| crystal | symmetry | case | lab value | theory | remark | result |
|---|---|---|---|---|---|---|
| lanthanum yttrium scandium oxide (La2YScO6) | R3, rhombohedral | - | - | SG4 | - | orientationally averaged effective hole mass (harmonic average) 1.550 m_0 |
| scandium tantalum oxide (ScTaO4) | C2/m, monoclinic | - | - | BLYP | - | orientationally averaged effective hole mass (harmonic average) 7.023 m_0 |
| Hf2Mn | I4/mmm | on the lattice of Ta2Mn | - | DFT (r2SCAN) | - | avg. NN distance rNN 2.621 Å; mean distance d_avg of the 14 nearest atoms from the Hf site 2.924 Å |
| intermetallic LaAgCuAl3 | P-6m2, hexagonal | - | - | PET-MAD-S 1.6 (machine-learned potential) | - | elastic constant C44 49.67 GPa; Poisson's ratio (Hill) 0.282; polycrystalline longitudinal elastic wave velocity vl 4.970 km s⁻¹; polycrystalline shear wave velocity 2.740 km s⁻¹; Debye temperature from elastic constants 342.2 K |
| intermetallic Rh5Al | P4/mmm, tetragonal | - | - | DFT (r2SCAN) | - | near-Fermi-level density of states (DOS, window half-width ≈ 0.2 eV) 1.046 states/eV per atom; direction-averaged ωp 6.188 eV; in-plane Drude plasma frequency 6.677 eV; product of resistivity and electron mean free path, averaged over directions 6.253 10⁻¹⁶ Ω m²; ρ0λ within the basal plane 5.343 10⁻¹⁶ Ω m²; bulk resistivity × MFP, c direction 9.483 10⁻¹⁶ Ω m² |
| ordered InP0.25As0.75 | P-4m2, tetragonal | - | - | revM06 | - | theoretical Eg^dir 1.828 eV |
| wurtzite OZn | - | sheared by +3% between the [0001] and [11-20] axes | unstrained OZn (P63mc): band gap = 3.2 eV (300 K) | hybrid DFT (HSE06) | - | theoretical Eg^dir 2.478 eV |
| Al2SiTe | I-42d, tetragonal | - | - | rSCAN | - | atomic volume 26.3 Å³/atom |
| GeO8SrV2 | P-3, trigonal | - | - | PET-OMat-S (machine-learned potential) | without LO-TO splitting | highest phonon wavenumber at q = 0 (without LO–TO splitting) 952 cm^-1 |
| CsFrI6KLa | F-43m, cubic | - | - | r²SCAN+D3(BJ) | - | highest phonon frequency at q = 0 for the cell used in the calculation 156.2 cm^-1 |
| indium silver antimonide (InAg2Sb) | R-3m, rhombohedral | - | - | WC | - | atomic volume 21.5 Å³/atom |
| Ge2O8SiSn | Imm2, orthorhombic | - | - | DFT (r2SCAN) | - | electron effective mass m* 0.28 m_0 |
| potassium thallium niobium selenide (KTl2NbSe4) | I-42m, tetragonal | - | - | DFT (PBEsol) | - | atomic volume 30.1 Å³/atom |
| calcium indium selenide (CaInSe2) | P4/mmm, tetragonal | - | - | DFT (r2SCAN) | - | atomic volume 25.9 Å³/atom |
| intermetallic Sc3Pt2Al | Immm, orthorhombic | (001)-plane biaxial strain: -3%, cell clamped out of plane | - | MACE-MPA-0 (machine-learned potential) | without LO-TO splitting | highest phonon wavenumber at q = 0 (without LO–TO splitting) 387 cm^-1 |
| Cs2TeBr3Cl3 | Cm | - | - | hybrid DFT (HSE06) | - | theoretical Eg^dir 3.285 eV; orientationally averaged effective hole mass (harmonic average) 1.638 m_0; arithmetic mean of the Voigt and Reuss shear moduli 4.60 GPa; aggregate Young's modulus Y (VRH) 11.64 GPa; Poisson's ratio (Hill) 0.264; polycrystalline longitudinal elastic wave velocity vl 1.978 km s⁻¹ |
| ordered Ga0.2Al0.8As | I-4m2, tetragonal | - | - | hybrid DFT (HSE06) | - | theoretical energy band gap 2.07 eV |
| Au3Cu3Hf3Ti2Zr | Cmm2, orthorhombic | - | - | r²SCAN+SOC | - | theoretical energy band gap 0.00 eV |
| intermetallic Mg2CoAl3 | P63/mmc, hexagonal | - | - | DFT (r2SCAN) | - | near-Fermi-level density of states (DOS, window half-width ≈ 0.4 eV) 0.482 states/eV per atom |
| indium copper oxide (InCu3O2) | R-3m, rhombohedral | - | - | DFT (r2SCAN) | - | atomic volume 15.7 Å³/atom |
| AsBe2PSr | I4mm, tetragonal | - | - | TM | - | atomic volume 17.2 Å³/atom |
| Cd3Se2Te3Zn2 | R3m, rhombohedral | under biaxial strain of +1.5% in the (0001) plane | - | PET-OMat-S (machine-learned potential) | - | elastic strain energy 3.260 meV per atom; half-trace of the in-plane stress tensor (compression negative) 1.115 GPa |
| WRh5 | P-62m | - | - | DFT-LDA | - | atomic volume 13.5 Å³/atom |
| MgSe4SiTl2 | I-42m, tetragonal | - | - | DFT (PBEsol) | without LO-TO splitting | highest phonon wavenumber at q = 0 (without LO–TO splitting) 403 cm^-1 |
| AtH4N | Imm2, orthorhombic | - | - | DFT (r2SCAN) | - | ΔEf -0.49 eV atom⁻¹ |
| NaLi2Bi | R3m | - | - | PET-OMat-S (machine-learned potential) | without LO-TO splitting | highest phonon wavenumber at q = 0 (without LO–TO splitting) 361 cm^-1 |
| PdInSb | Fmmm | - | - | MACE-MPA-0 (machine-learned potential) | - | atomic volume 21.8 Å³/atom |
| HfSe2Br2 | C2/m | - | - | rVV10 | - | atomic volume 27.6 Å³/atom |
| ordered Sc0.2In0.8N | I-4m2, tetragonal | - | - | B3PW91 | - | theoretical energy band gap 1.47 eV |
| intermetallic BeOsSn | I4mm, tetragonal | - | - | DFT (PBEsol) | - | atomic volume 14.2 Å³/atom |
| intermetallic Nb5W | C2/m, monoclinic | - | - | DFT (PBEsol) | doubtful | ρ 10.47 g/cc |
| manganese palladium germanide (Mn2PdGe) | P4/mmm, tetragonal | - | - | DFT (PBEsol) | without LO-TO splitting | highest phonon wavenumber at q = 0 (without LO–TO splitting) 270 cm^-1 |